Calculated properties

formula; symmetry; system; lab value; theory; result
monoclinic Na₂BaSrB₂O₆; Cm, #8; -; -; HSE06+BSE; "binding energy of the lowest direct exciton 0.783 eV; refractive index at 589 nm with excitons 1.808"
orthorhombic tridymite (SiO2); C2221; +1.8% shear strain between [001] and [100]; "unstrained SiO2 (quartz, P3121): refractive index 1.54 (at 633 nm); unstrained SiO2 (α-quartz, P3121): exciton binding energy 0.6 eV (single crystal, approximate, absorption edge minus first exciton peak)"; HSE06+BSE; "binding energy of the lowest direct exciton 1.336 eV; refractive index at 589 nm with excitons 1.523"
high-pressure clinoenstatite (magnesium metasilicate); C2/c, #15; -; MgSiO3 (enstatite): refractive index 1.66 (at 589 nm, single listed value); HSE06+BSE; "binding energy of the lowest direct exciton 0.860 eV; energy of the lowest bright exciton 5.921 eV; refractive index at 589 nm with excitons 1.688"
tetragonal AgScF₄ (silver scandium fluoride); P4/mmm, #123; -; -; HSE06+BSE; "binding energy of the lowest direct exciton 1.712 eV; reflectance at 589 nm 6.385 %; refractive index at 589 nm 1.676"